B2 CoGa; DFT (r2SCAN); Co-projected mean phonon frequency 197 cm^-1; Ga-projected mean phonon frequency 191 cm^-1